Calculated properties

GdMnCu$_4$ (F$\bar{4}$3m) | r²SCAN | volume per atom: 15 A^3/atom
MgCdS$_2$ (R3m) | HSE06+D3 | calculated smallest valence-to-conduction band separation at the same k-point: 3.07 eV | mass density: 3.61 g/cm3 | formation energy with respect to competing phases: 63 meV atom⁻¹